Calculations on Nb substituting for Ta (site 2 of 2) in TaIr [Pmma] (8.33% Nb) with HSE06 yield a density of states within about 0.4 eV of the Fermi level of 0.577 states/eV per atom.